Simulation summary

formula; space group; functional; result
Hg(IO3)2; Pca21, No. 29; an optimally tuned hybrid (PBE-based, with a spin-orbit correction); calculated lowest direct band gap minus fundamental band gap from the optimally tuned hybrid 0.00 eV
SrCdO2; R-3m; an optimally tuned hybrid (PBE-based, with a spin-orbit correction); calculated lowest direct band gap minus fundamental band gap from the optimally tuned hybrid 0.46 eV
LiBO2; Pna21, No. 33; an optimally tuned hybrid (PBE-based); "calculated lowest direct band gap minus fundamental band gap from the optimally tuned hybrid 0.31 eV; tuned fraction of short-range exact exchange 35.8 %; position variance ⟨r²⟩ − ⟨r⟩² of the tuning Wannier function 1.85 Å²"
Cu2ZnSiTe2S2; C2, No. 5; an optimally tuned hybrid (PBE-based, with a spin-orbit correction); calculated lowest direct band gap minus fundamental band gap from the optimally tuned hybrid 0.01 eV
Zn2GeSe4; I-42m, No. 121; an optimally tuned hybrid (PBE-based, with a spin-orbit correction); calculated lowest direct band gap minus fundamental band gap from the optimally tuned hybrid 0.00 eV
CdGaAlSiAs4; I-4, No. 82; an optimally tuned hybrid (PBE-based, with a spin-orbit correction); calculated lowest direct band gap minus fundamental band gap from the optimally tuned hybrid 0.00 eV
Ba3TeO6; I4/m, No. 87; an optimally tuned hybrid (PBE-based, with a spin-orbit correction); calculated lowest direct band gap minus fundamental band gap from the optimally tuned hybrid 0.04 eV
LiCu3Re6Te3S8; R-3c; an optimally tuned hybrid (PBE-based, with a spin-orbit correction); calculated lowest direct band gap minus fundamental band gap from the optimally tuned hybrid 0.02 eV
Hg2GeSe4; I-42m, No. 121; an optimally tuned hybrid (PBE-based, with a spin-orbit correction); calculated lowest direct band gap minus fundamental band gap from the optimally tuned hybrid 0.00 eV
RbBiMo2O8; P-3m1, No. 164; an optimally tuned hybrid (PBE-based, with a spin-orbit correction); calculated lowest direct band gap minus fundamental band gap from the optimally tuned hybrid 0.00 eV
Tl2ReTcSe4; R-3, No. 148; an optimally tuned hybrid (PBE-based, with a spin-orbit correction); calculated lowest direct band gap minus fundamental band gap from the optimally tuned hybrid 0.00 eV
ordered Cs2Te1.5S1.5; P1, No. 1; an optimally tuned hybrid (PBE-based, with a spin-orbit correction); calculated lowest direct band gap minus fundamental band gap from the optimally tuned hybrid 0.06 eV
LiNbO3-type ZnSnO3; R3c, No. 161; an optimally tuned hybrid (PBE-based, with a spin-orbit correction); calculated lowest direct band gap minus fundamental band gap from the optimally tuned hybrid 0.00 eV
YCuZn2Te4; R3m, No. 160; an optimally tuned hybrid (PBE-based, with a spin-orbit correction); calculated lowest direct band gap minus fundamental band gap from the optimally tuned hybrid 0.83 eV
CaPbSe2; R-3m, No. 166; an optimally tuned hybrid (PBE-based, with a spin-orbit correction); calculated lowest direct band gap minus fundamental band gap from the optimally tuned hybrid 0.00 eV